Computed values

Crystal, Space group, System, Functional, Remark, Result
SrZnO2 (strontium zincate), "R-3m, rhombohedral", -, vdW-DF2, -, lowest zone-center optical phonon frequency (negative if imaginary) 112.3 1/cm
lead cadmium tin telluride (Pb2CdSnTe4), "R3m, rhombohedral", at a pressure of 1.5 GPa, SCAN, doubtful: the gap is so narrow that the bands may be crossed or inverted, calculated Eg 0.14 eV
titanium rhodium zinc germanide (TiRh4Zn2Ge), "P4/mmm, tetragonal", (001) in-plane biaxial strain of -1%, r2SCAN+SOC, -, density of states within about 0.2 eV of the Fermi energy 0.259 states/eV per atom
intermetallic SrCa4Ag5, "P4/mmm, tetragonal", -, r2SCAN, -, unit cell dimension a 3.751 Å; unit-cell edge length c 18.45 Å; D_calc 5.036 g/cc; mean distance to the closest neighbouring atom 3.204 Å; shortest Sr–X distance (X in the first shell) 3.384 Å; longest Sr bond length in the first coordination shell 3.819 Å